Computed values

Task: estimate the rev-vdW-DF2 result for the Mo(CH2CHCH2)4* + O* → Mo(CH2CHCH2)3(CH2CHCH)* + OH* step on the (110) surface of Mo.
Answer: C-H distance in the transition state (breaking bond) 1.53 Å, H-O distance in the transition state (forming bond) 1.24 Å, magnitude of the transition state's imaginary frequency (rigid slab) 1414 cm-1, net Bader charge on the adsorbate in the transition state -2.61 e and zero-point correction to the forward barrier -0.01 eV

Task: estimate the HSE06 on r2SCAN geometries result for a Ga atom (bonded to 4 O; 3.93 Å from the defect) at interstitial H (charge -1; as H on metal; nearest metals In at 1.8 Å, Zn at 2.2 Å, Zn at 2.9 Å, Zn at 2.9 Å and Ga at 3.1 Å) in a-In–Ga–Zn–O with cation ratio In:Ga:Zn = 1:3:2 (remark: such values missed their lab check; a learned potential made the glass; usually not the lowest form at this charge; includes a lasting rearrangement of the glass).
Answer: quadrupole coupling C_Q of ⁷¹Ga 10.4 MHz

Q: What does ωB97M-V//ωB97X-D3(BJ) give for gaseous Ga(NH3)⁻ (in loosely held pieces, anion of: amminegallium)?
A: The ground-state spin multiplicity is 3.

Q: What does rev-vdW-DF2 give for the reaction Mo(CO)3* → Mo(CO)2* + CO* on Si-terminated hexagonal MoSi2(10-11) (remark: this method puts whole depositions too far uphill; the surface itself rearranges)?
A: The reaction energy (each species adsorbed separately) is 0.47 eV.

Task: estimate the transition-state theory on optB88-vdW//r2SCAN+rVV10 result for the reaction aniline → NHPh* + H* (by N-H scission, opening one of the surface's Si-Si bonds) on Si(100)-(2×1), with one Cl on each dimer atom (1.18 nm² cell, gas at 10 Pa) (remark: r2SCAN+rVV10 missed its lab check on sticking probabilities; the product can fall back, so it assumes a further step that takes 1 s; with estimated vibrations).
Answer: log10 of the net rate per site in s⁻¹, ignoring competing reactions (150 °C) -14.5, log10 of the net rate per site in s⁻¹, ignoring competing reactions (250 °C) -14.4, log10 of the net rate per site in s⁻¹, ignoring competing reactions (350 °C) -14.4 and log10 of the net rate per site in s⁻¹, ignoring competing reactions (450 °C) -14.4

Task: estimate the LAK on r2SCAN geometries result for an In atom (neighbours O at 2.02, 2.08, 2.10, 2.10 and 2.36 Å; nearest metal Ga at 3.20 Å; 3.57 Å from the defect) at interstitial H (charge 0; as H on metal; nearest metals Zn at 1.7 Å, Zn at 1.7 Å, Ga at 3.1 Å, Ga at 3.2 Å and Zn at 3.4 Å) in amorphous InGaZnO4 (a-InGaZnO4) (remark: a learned potential made the glass; the structure isn't a minimum in HSE06; the isotropic part lacks core polarization; this form is never the stable one in HSE06).
Answer: isotropic ¹¹⁵In hyperfine coupling -27.1 MHz, principal ¹¹⁵In hyperfine value (smallest in size) -26.4 MHz, principal ¹¹⁵In hyperfine value (middle in size) -27.0 MHz and principal ¹¹⁵In hyperfine value (largest in size) -28.1 MHz

Q: What does r2SCAN+rVV10 give for an Ag adatom on Pd(100) (remark: this method missed its lab check on barriers; the slab's magnetism may be an artefact)?
A: The hopping diffusion barrier in the easiest direction is 0.532 eV.

Task: estimate the r2SCAN result for an In atom (neighbours O at 2.09, 2.10, 2.16 and 2.18 Å; nearest metal In at 3.31 Å; 1.98 Å from the defect) with the most spin in its sphere at an O vacancy (charge +1; the missing O was bonded to 4 In; nearest metals In at 2.0 Å, In at 2.2 Å, In at 2.3 Å, In at 2.7 Å and In at 3.4 Å) in amorphous In2O3 (a-In2O3) (remark: not checked against measurements; a learned potential made the glass; it may ionize in a larger cell; this method's Ga and In couplings were 30 to 70% too small in two measured radicals; the isotropic part lacks core polarization; this form is never the stable one in HSE06).
Answer: isotropic ¹¹⁵In hyperfine coupling 1735 MHz, principal ¹¹⁵In hyperfine value (smallest in size) 1683 MHz, principal ¹¹⁵In hyperfine value (middle in size) 1689 MHz and principal ¹¹⁵In hyperfine value (largest in size) 1833 MHz

Q: What does r2SCAN+rVV10 give for Au on free-standing 1L h-BN with a V_B whose 3 under-coordinated rim atoms are replaced by O (remark: this method missed its lab check)?
A: The binding energy (at its deepest site, against the free atom, positive if bound) is 0.55 eV, the energy relative to the free atom (at the transition state for passing through) is 2.67 eV, the energy relative to bulk Au (at its deepest site) is 3.27 eV, the energy relative to bulk Au (at the transition state for passing through) is 6.49 eV, the energy relative to an adatom on the pristine sheet (at its deepest site) is -0.01 eV and the energy relative to an adatom on the pristine sheet (at the transition state for passing through) is 3.22 eV.

Q: What does HSE06 give for Lu2MgGe2 [P4/mbm] (r2SCAN structure)?
A: The mean Fermi velocity is 6.43 ×10⁵ m/s.

Q: What does r2SCAN ΔSCF on r2SCAN+rVV10 geometries give for an O atom (bonded to H and C, and to Al of the surface) of intact adsorbed MeOH on bare, unpassivated (0001) surface of the α polymorph of Al2O3 (adsorbed at a surface density of 0.73 × 10¹⁴ per cm²)?
A: The core-level O 1s binding energy (from the vacuum level of the adsorbate-free surface, calibrated to one measured line) is 540.32 eV, the core-level O 1s binding-energy shift (relative to the substrate's own line) is 4.98 eV, the initial-state part of the O 1s shift (relative to the substrate's own line) is 3.69 eV and the final-state (screening) part of the O 1s shift (relative to the substrate's own line) is 1.29 eV.

Q: What does DD-RSH-CAM give for a Zn_Mo center in 3R-MoS2?
A: The highest stable charge is 0.00 e.